DFT results

| Crystal | Symmetry | Case | Method | Remark | Maximum saddle-point energy along the path, referenced to the guest atom on a substitutional site [eV] |
|---|---|---|---|---|---|
| Ta | P4_2/mnm | interstitial Si diffusion | PBEsol on r2SCAN geometries | the same calculation in r2SCAN missed its lab check | 3.74 |